Simulation summary

Cd3Sb2 (#224) was studied in PBEsol, where its G_VRH equals 2.33 GPa, its Hill Young's modulus EH equals 6.88 GPa, its single-crystal elastic constant C11 equals 44.78 GPa, its single-crystal elastic constant C12 equals 42.85 GPa and its single-crystal elastic constant C44 equals 4.15 GPa.